formula	space group	functional	lowest optical phonon at the zone centre (negative if imaginary) [cm⁻¹]	mean electronic relative permittivity	long-wavelength refractive index (mean over directions)
MgZn3Se4	Pm, #6	GGA-PBEsol	49.07	6.583	2.566